DFT results

Task: estimate the optB88-vdW result for the Al(Au)^{0} defect (8-fold site) in AlZn4Au3Ca2 (space group No. 115) (30-atom supercell).
Answer: average DOS within approximately ±0.4 eV of the Fermi level 0.423 states/eV per atom

Task: estimate the BEEF-vdW result for the Al(Si) defect in Zn2CaSi2 (space group No. 139) (1/10 substitution).
Answer: average DOS within approximately ±0.4 eV of the Fermi level 0.205 states/eV per atom